{"formula": "monoclinic HfO2, space group P21/c, doped with gadolinium (6.25% of cation sites) and containing 1.56% compensating oxygen vacancies", "case": "in-plane cell vectors of the polar phase's (111) plane scaled by +1% biaxial strain, own orientation of lowest energy, one special quasi-random Hf30Gd2O63 cell", "xc": "r2SCAN+rVV10", "remark": "the monoclinic phase is strongly distorted", "volume per cation site [Å³]": 35.65, "average biaxial film stress σf (compressive negative) [GPa]": 5.3}
{"formula": "hydrogen interstitial (H_i) in amorphous Ga-Zn oxide with Ga:Zn = 5:1", "case": "average over sites", "xc": "DD-PBE0", "remark": "a learned potential made the glass; leaves out levels buried in the valence band, so may be too shallow", "Kohn-Sham eigenvalue of the occupied H state minus E_CBM (q = -1) [eV]": -4.04}